* RbNa3Ag2As2 (Pm, monoclinic): r²SCAN+rVV10 hole mass along the b-axis 0.24 m₀, hole mass mh at 8 degrees from [101] 1.3 m₀, hole mass mh at 13 degrees from [10−1] 2.7 m₀
* C14H12CdN4O5S2 (C2/c, monoclinic): r²SCAN+rVV10 c-axis hole effective mass 12 m₀, hole mass along the b-axis 16 m₀
* C13H11BrO5 (P-1): r²SCAN+rVV10 hole mass mh at 12 degrees from [111] 7.0 m₀, hole mass mh at 6 degrees from [1−11] 31 m₀
* Pb2SnS4 (Cmmm, orthorhombic): r²SCAN+rVV10 c-axis hole effective mass 0.19 m₀, hole mass along the a-axis 0.42 m₀, hole mass along the b-axis 1.2 m₀
* C8H6O4 (P-1, triclinic): r²SCAN+rVV10 hole band mass in a direction inclined at 5° to [001] 3.1 m₀, hole effective mass mh* at 14° from [100] 20 m₀, effective mass of holes at 7° to the ac-plane normal 27 m₀
* Cs2SbBr5 (I4mm): r²SCAN+rVV10 hole eff. mass (ab plane) 1.2 m₀
* CaTi(PO4)2 (C2/c, monoclinic): DFT (r2SCAN) hole mass along the b-axis 3.4 m₀, valence-band hole effective mass at an angle of 24° to the reciprocal axis c* 4.9 m₀, hole mass mh at 4 degrees from [10−1] 26 m₀
* Sr16Cu8O23 (P-1, triclinic): DFT (r2SCAN) hole mass mh at 17 degrees from [111] 3.6 m₀
* BaCdV2O7 (Pnma, orthorhombic): DFT (r2SCAN) hole mass along the b-axis 1.6 m₀, hole mass along the a-axis 5.6 m₀, c-axis hole effective mass 19 m₀
* TlSr2Al2F11 (I4/mmm, tetragonal): DFT (r2SCAN) hole eff. mass (ab plane) 14 m₀, c-axis hole effective mass 30 m₀
* Ba4TeSe3 (I4/mmm, tetragonal): r²SCAN+rVV10 hole eff. mass (ab plane) 0.66 m₀, c-axis hole effective mass 0.98 m₀
* cesium nitrite (CsNO2) (P3121, trigonal): DFT (r2SCAN) hole eff. mass (ab plane) 5.8 m₀, c-axis hole effective mass 4.7 m₀
* CsAtF2 (R-3m, rhombohedral): DFT (r2SCAN) hole eff. mass (ab plane) 2.1 m₀, c-axis hole effective mass 34 m₀
* Pb3Si2O7 (R-3c, rhombohedral): DFT (r2SCAN) hole eff. mass (ab plane) 1.5 m₀, c-axis hole effective mass 4.8 m₀
* RbAl(SeO3)(SeO4) (R-3m, rhombohedral): DFT (r2SCAN) hole eff. mass (ab plane) 1.4 m₀
* Bi2V3(PO4)6 (P1, triclinic): r²SCAN+U hole mass mh at 3 degrees from [111] 44 m₀